DFT results

Pd2As (space group No. 9), neutral palladium on the arsenic site (Pd_As) (8-fold site), As-rich limit, 36-atom supercell | SOGGA (remark: doubtful: it includes the strain energy of another functional's geometry) | formation energy 2.46 eV